Simulation summary

## orthorhombic PdNiSi2 [Pmc21], +3% biaxial strain in the (100) plane
MACE-MPA-0 (machine-learned potential) results
ΔE vs. the undeformed cell: 11.80 meV atom⁻¹
mean in-plane stress (negative in compression): 4.682 GPa

## monoclinic SnGe3Si2N8 [Pm], +1% biaxial strain in the (001) plane
PBEsol results
ΔE vs. the undeformed cell: 2.244 meV atom⁻¹
mean in-plane stress (negative in compression): 3.087 GPa

## orthorhombic AlNbO4 [Cmmm], +3% uniaxial strain along [001]
SevenNet-l3i5 (machine-learned potential) results
ΔE vs. the undeformed cell: 8.948 meV atom⁻¹
applied uniaxial stress (σ > 0 for tension): 8.925 GPa

## trigonal Al3P2As [P3m1], -3.6% biaxial strain in the (0001) plane
PW91 results
ΔE vs. the undeformed cell: 32.51 meV atom⁻¹
mean in-plane stress (negative in compression): -6.981 GPa

## rhombohedral SiSn [R3m], -2.25% uniaxial strain along [11-20]
GFN1-xTB (tight binding) results
ΔE vs. the undeformed cell: 2.412 meV atom⁻¹
applied uniaxial stress (σ > 0 for tension): -1.229 GPa

## ZrSnSe4 [Imma], +2% biaxial strain in the (100) plane
MACE-MPA-0 (machine-learned potential) results
ΔE vs. the undeformed cell: 3.649 meV atom⁻¹
mean in-plane stress (negative in compression): 1.001 GPa

## rhombohedral Hf5C2N3 [R-3m], -1.5% biaxial strain in the (0001) plane
SevenNet-l3i5 (machine-learned potential) results
ΔE vs. the undeformed cell: 8.221 meV atom⁻¹
mean in-plane stress (negative in compression): -7.366 GPa

## w-BN [P63mc], +2% biaxial strain in the (0001) plane
LDA results
ΔE vs. the undeformed cell: 15.42 meV atom⁻¹
mean in-plane stress (negative in compression): 20.56 GPa

## NiAl3 [R-3m], +1.5% biaxial strain in the (0001) plane
CHGNet 0.3.0 (machine-learned potential) results
ΔE vs. the undeformed cell: 2.208 meV atom⁻¹
mean in-plane stress (negative in compression): 1.612 GPa

## tetragonal SnGeO4 [I41md], +3% biaxial strain in the (001) plane, other dimensions held
revPBE+D3 results
ΔE vs. the undeformed cell: 18.85 meV atom⁻¹
mean in-plane stress (negative in compression): 7.966 GPa

## tetragonal ZrO2, -2% uniaxial strain along [110]
rigid-ion Morse (force field) results
remark: doubtful
ΔE vs. the undeformed cell: 9.025 meV atom⁻¹
applied uniaxial stress (σ > 0 for tension): -13.23 GPa

## cubic RuCoAl2 [Fm-3m], -1.6% uniaxial strain along [111]
PET-OMat-S (machine-learned potential) results
ΔE vs. the undeformed cell: 3.154 meV atom⁻¹
applied uniaxial stress (σ > 0 for tension): -5.101 GPa

## orthorhombic In3GaTe2Se2 [F222], +0.75% biaxial strain in the (010) plane
MACE-MPA-0 (machine-learned potential) results
ΔE vs. the undeformed cell: 0.570 meV atom⁻¹
mean in-plane stress (negative in compression): 0.393 GPa

## monoclinic HfZr5N6 [Cm], -1.6% biaxial strain in the (001) plane
PET-MAD-S 1.6 (machine-learned potential) results
ΔE vs. the undeformed cell: 10.39 meV atom⁻¹
mean in-plane stress (negative in compression): -8.906 GPa

## zincblende AlN, +1.5% biaxial strain in the (111) plane
MEAM (force field) results
ΔE vs. the undeformed cell: 5.322 meV atom⁻¹
mean in-plane stress (negative in compression): 5.348 GPa

## trigonal CdAl2HfO6 [P-3m1], +1.5% biaxial strain in the (0001) plane
PET-MAD-S 1.6 (machine-learned potential) results
ΔE vs. the undeformed cell: 3.835 meV atom⁻¹
mean in-plane stress (negative in compression): 3.575 GPa